| compound | space group | system | theory | remark | result |
|---|---|---|---|---|---|
| Nb₃MoS₈ | R3m | -3% biaxial strain parallel to (0001) | SOGGA11 | - | average DOS within approximately ±0.4 eV of the Fermi level 0.604 states/eV per atom |
| Pb₂BiNbO₆ | P4/mmm | - | MACE-MPA-0 (machine-learned potential) | - | mean atomic volume 16 Å³/atom |
| TaNiCo | P6₃/mmc | - | HSE | doubtful: a missing or small moment may come from starting with too little spin, or none | average DOS within approximately ±0.2 eV of the Fermi level 0.382 states/eV per atom |
| V₂RhSi₂ | P4/mbm | - | optB88-vdW | - | mean atomic volume 13 Å³/atom |
| HgCdSe₂ | Pmc2₁ | - | r²SCAN | - | mean atomic volume 29 Å³/atom |
| CsCdP | P6₃/mmc | - | GGA-PBEsol | - | hole effective mass m_h* harmonically averaged over directions 0.086 mₑ; modulus of rigidity (Hill average) 19.94 GPa; modulus of elasticity (Hill average) 49.50 GPa; elastic constant C11 82.92 GPa; elastic constant C12 30.72 GPa |
| SrMgPO4F | C2/c | - | GGA-PBEsol | - | average electron effective mass 0.46 mₑ |
| Ba2MgMoO6 | Fm-3m | - | HSE | - | mean atomic volume 13 Å³/atom |